## a bilayer of PtSSe (Se-Pt-S from the bottom) on GaS sliding from AbbA BcA to AbbA CaB stacking, sites lettered from the bottom, anions in capitals, strained to a common lattice
r2SCAN+rVV10 results
remark: not checked against measurements
lattice const.: 3.591 Å
GaS layer biaxial strain: 0.40 %
in-plane strain of the PtSSe layer (Se-Pt-S from the bottom), biaxial: -0.44 %
magnitude of ΔV across a lone PtSSe layer on this lattice: 0.737 V
change in the electrostatic potential discontinuity, top-side minus bottom-side vacuum: 75.5 mV
2D ferroelectric polarization (half the magnitude of the out-of-plane dipole change per area on switching): 0.334 pC/m

## 2D α-In2Se3-like AlInSSe2 with the bottom-to-top atomic sequence Se-Al-S-In-Se, relaxed starting from the polar arrangement, bottom metal 4-fold, top metal 6-fold coordinated
PBEsol results
remark: not checked against measurements
lattice const.: 3.864 Å
thickness between the outermost atomic planes: 6.25 Å
z of the middle anion minus the mean metal z: 0.279 Å
out-of-plane polarization P_2D (positive upward): -13.07 pC/m
electrostatic potential jump across the slab, top minus bottom vacuum: -1.476 V

## an antiparallel bilayer of CdI2-type PbCl2 sliding from AbC AcB to AbC BaC stacking, sites lettered from the bottom, anions in capitals
LDA results
remark: not checked against measurements
lattice const. (fixed to the 1L value): 4.221 Å
change in the electrostatic potential discontinuity, top-side minus bottom-side vacuum: 226.4 mV
2D ferroelectric polarization (half the magnitude of the out-of-plane dipole change per area on switching): 1.002 pC/m
energy barrier for interlayer sliding: 28.94 meV per unit cell
E_barrier/A for interlayer sliding: 1.876 meV/Å²
maximum interlayer shear stress: 411 MPa

## parallel bilayer MgI2, AbC AbC → AbC BcA sliding, stacking listed bottom to top, anions in uppercase
rev-vdW-DF2 results
remark: not checked against measurements
lattice const. (fixed to the 1L value): 4.154 Å